Formula	System	Method	Remark	Areal density of contacts from the film's Zr to the electrode's Si [per nm²]	Shortest length of contacts from the film's Zr to the electrode's Si [Å]	Mean length of contacts from the film's Zr to the electrode's Si [Å]
slab of Pca2_1 Hf0.5Zr0.5O2(001) in contact on both sides with the Si face of short-circuited CoSi2(001) electrodes	8 cation planes thick, ordered alloy, fluorite-type CoSi2 strained to fit the film, abrupt single-domain model, polarization counted from cubic fluorite, with 1/2 N added for each outermost cation at its top interface, polarized away from the top interface, at the interface that the polarization points toward	r2SCAN+rVV10	not checked against measurements; the electrode is strained by up to 5.1%	15.1	2.81	2.92